Calculated properties

formula  symmetry  theory  energy of formation [eV per atom]  expt.
KGa2Mo6N9  P-6  r²SCAN  -0.5  -
La6UN8  #225  r²SCAN  -1.5  -
K2FeGeSi2O9  #11  r²SCAN+U  -2.3  -
Magnéli phase Ti7O13  -  r²SCAN+U  -3.3  formation enthalpy = -6178 kJ/mol (298 K)
Ca3Sc2Si3O12 garnet  -  HSE06  -3.3  -
Na2TiTeO6  #146  r²SCAN  -2.1  -
LiNi2Si2  #139  PBEsol  -0.4  -
Ba12Mn23BeP24  I222  HSEsol  -1.0  -
CaHgC4  #69  r²SCAN+rVV10  -0.2  -
Hf2Pb2B  #164  r²SCAN  -0.3  -
KInB2N2  #194  r²SCAN  -1.0  -
IrPt3Sn4  #164  r²SCAN  -0.5  -
MgNi4In  F-43m  r²SCAN  -0.1  -
PdAlTe2  #166  r²SCAN+rVV10  -0.4  -
HfZn2Al  #123  r²SCAN  -0.4  -
RaSiN2  #122  r²SCAN+D4  -1.2  -